Computed values

- tetragonal ordered Hf0.5Ti0.5Bi2 (I422, #97): r2SCAN+rVV10 unscreened Drude plasma frequency ħω_p 2.39 eV, lowest principal unscreened plasma frequency 2.03 eV, lowest plasmon excitation energy 16.94 eV, total solar absorptance of an opaque surface 41 %, visible transmittance T_vis at a film thickness of 10 nm 14 %, energy width ΔE of the hyperbolic window 0.00 eV